When TiGaO3 (#161) is calculated with DFT-LDA, the density of states N(E) averaged over approximately EF ± 0.2 eV is 0.545 states/eV per atom, the spin polarization near the Fermi level is 94.48 % and the largest local spin magnetic moment μ_spin is 0.645 μB.
When AuNbP2 (#166) is calculated with PET-MAD-S 1.6 (machine-learned potential) (remark: doubtful: it relaxed to a cell whose proportions differ from the given one's by over 8%), the C11 is 140.7 GPa, the C12 is 73.51 GPa, the C13 is 66.76 GPa, the C33 is 170.6 GPa and the C44 is -87.09 GPa.